Computed values

We ran PET-OMat-S (machine-learned potential) on Sr3Zn2Sn2 (Immm) and found that its formation energy from the elements is -0.50 eV/atom.
We ran r2SCAN meta-GGA on a (1 1 0)-oriented surface of cubic NiCuZnAl intermetallic (F-43m, #216) (8.2 Å slab) and found that its WF is 4.76 eV.
When monoclinic strontium vanadium oxide (Sr3V2O8) (C2, #5) is calculated with DFT (PBEsol), the cell length a is 9.665 angstrom, the cell length b is 5.570 angstrom, the length of lattice vector c is 7.399 angstrom, the mass per unit volume is 4.562 g/cm³, the average nearest-neighbour interatomic distance is 1.878 angstrom and the cell angle beta (conventional cell) is 115.8 degrees.
When a lead-on-aluminum substitution (next to 6 Al and 8 Ru) in orthorhombic Ru3CuAl4 intermetallic (Pmmm, #47) (1/16 substitution) is calculated with HSE06 hybrid DFT, the near-Fermi-level density of states (DOS, window half-width ≈ 0.4 eV) is 0.177 states/eV per atom.
We ran DFT-LDA on orthorhombic YSI (Pmmn, #59) and found that its theoretical minimum direct energy gap is 2.509 eV.
When monoclinic YAg9Bi2 intermetallic (C2/m, #12) is calculated with DFT (PBEsol), the near-Fermi-level density of states (DOS, window half-width ≈ 0.4 eV) is 0.446 states/eV per atom.
We ran r2SCAN meta-GGA on the (10-10) surface of Mg6AuBi2 (P-62m) (13.2 Å film) and found that its specific surface energy is 0.44 J/m2.
We ran HSE06 hybrid DFT on a (11-20)-oriented surface of hexagonal strontium palladium telluride (SrPdTe) (P-6m2, #187) (9.2 Å slab) and found that its theoretical electronic band gap is 1.23 eV.
When a (11-20)-oriented surface of trigonal Y2CN2O2 (P-3m1, #164) (5.5 Å slab) is calculated with HSE06 hybrid DFT, the theoretical electronic band gap is 3.71 eV.
When a neutral indium self-interstitial in rhombohedral cesium yttrium indium bromide (CsYIn2Br6) (R3, #146) (supercell size: 30 atoms) is calculated with DFT-LDA (remark: doubtful: the moment doesn't fit the electron count, so bands are partly filled on this k-mesh), the M_tot per cell is 0.556 Bohr magnetons and the largest on-site spin moment is 0.076 Bohr magnetons.
When a (1 0 1)-oriented surface of tetragonal Ta2Mo3 intermetallic (P4/mmm, #123) (12.5 Å slab) is calculated with DFT (PBEsol), the near-Fermi-level density of states (DOS, window half-width ≈ 0.2 eV) is 0.832 states/eV per atom.
We ran HSE06 hybrid DFT on a gold-on-copper substitution (next to 8 Al and 4 Pt) in tetragonal Pt3Cu2Al3 intermetallic (P4mm, #99) (1/8 substitution) and found that its near-Fermi-level density of states (DOS, window half-width ≈ 0.4 eV) is 0.282 states/eV per atom.
When a sheet of Sc2Se3 (P-3m1) (1 layer) is calculated with DFT-LDA, the VBM depth below vacuum is 6.45 eV.
When a (0 1 0)-oriented surface of monoclinic CsAuClF2 (C2/m, #12) (9.8 Å slab) is calculated with SCAN+rVV10 (remark: doubtful: it includes the strain energy of another functional's geometry), the specific surface energy is 0.22 J/m2.
When the (11-20) surface of Ti2TaMo3 (P3m1) (9.1 Å film) is calculated with DFT (PBEsol), the theoretical electronic band gap is 0.00 eV.
We ran HISS+SOC on monoclinic Sc3Au2Al4 intermetallic (C2/m, #12) and found that its theoretical electronic band gap is 0.00 eV.